Computed values

Within HSE06, In2Al2BP5 in Cm is found to have a formation energy of -0.3 eV per atom. Within MACE-MPA-0 (machine-learned potential), orthorhombic intermetallic Co2Cu4AgAl in Pmm2 is found to have a formation energy of 0.1 eV per atom. Within PBEsol, hexagonal perovskite barium nickel trioxide is found to have a formation energy of -1.8 eV per atom. monoclinic In2Ga3N3As2 in Cm was studied in PET-OMAD-S (machine-learned potential), where its formation energy equals -0.1 eV per atom. Within HSE06, orthorhombic CuBSe2 in Pna21 is found to have a formation energy of -0.2 eV per atom. orthorhombic tin telluride Sn2Te3 in Pnma was studied in SCAN (remark: doubtful: it includes the strain energy of another functional's geometry), where its formation energy equals -0.1 eV per atom. Al3Sc6InGa2N12 in P-1 was studied in PET-OMat-S (machine-learned potential), where its formation energy equals -1.2 eV per atom. rhombohedral intermetallic AuCu2Sn4 in R-3m was studied in HSE06 (remark: doubtful: it includes the strain energy of another functional's geometry), where its formation energy equals 0.0 eV per atom. Within SevenNet-0+D3(BJ) (machine-learned potential), an isolated sheet of rhombohedral scandium sesquiselenide in R-3m (1 layer) is found to have a formation energy of -1.7 eV per atom. rhombohedral intermetallic CaAg2Ga in R-3m was studied in LDA (remark: doubtful: it includes the strain energy of another functional's geometry), where its formation energy equals -0.3 eV per atom. tetragonal intermetallic Ba2SrMg in P4mm was studied in LDA (remark: doubtful: it includes the strain energy of another functional's geometry), where its formation energy equals 0.1 eV per atom. Cu2ZnSiTe4 in P1 was studied in PBEsol, where its formation energy equals -0.1 eV per atom. monoclinic lanthanum yttrium chromium nitride LaYCrN4 in P21/m was studied in PBEsol, where its formation energy equals -1.3 eV per atom. hexagonal intermetallic VNiGa in P63/mmc was studied in rMS-RPBEl (remark: doubtful: it includes the strain energy of another functional's geometry), where its formation energy equals -0.3 eV per atom. Within SevenNet-l3i5+D3(BJ) (machine-learned potential), monoclinic strontium scandium oxide Sr2Sc2O5 in C2/m is found to have a formation energy of -3.2 eV per atom. Within r2SCAN+rVV10, monoclinic bismuth gallium oxide BiGaO3 in P21/c is found to have a formation energy of -1.7 eV per atom.